{"formula": "amorphous InGaZnO₄ cooled from the melt at 270 K/ps", "case": "O atom (neighbours In at 2.06 Å (which has 4 O), In at 2.09 Å (6 O), Zn at 2.14 Å (5 O); 3.47 Å from the defect) at an O vacancy holding one H (charge 0; as H on metal; the missing O was bonded to 1 In, 1 Ga and 1 Zn; nearest metals Zn at 1.7 Å, In at 2.1 Å, Ga at 2.5 Å, Zn at 3.2 Å and Zn at 3.5 Å)", "xc": "LAK on r²SCAN geometries", "remark": "a learned potential made the glass; this form is never the stable one in HSE06", "s-projected atomic spin population (PAW sphere) [electrons]": 0.008, "p spin population ρ_p inside the atom's PAW sphere [electrons]": 0.118}